Simulation summary

1. wurtzite GaN (P63mc), As on N's site next to F on N's site, charge +1, spin 1/2, about C1 symmetry, nucleus: Ga with 3 N at 1.93 to 1.94 Å and 1 As at 2.31 Å, 3.69 Å from the atom with the most spin: r2SCAN on HSE06 geometries (remark: this charge is never the stable one; the isotropic part lacks core polarization; in a test radical the isotropic part was over 25% off the all-electron value) ⁶⁹Ga isotropic hyperfine coupling 45.2 MHz, Ga-69 dipolar hyperfine constant A_dip (A∥ = A_iso + 2A_dip) 3.10 MHz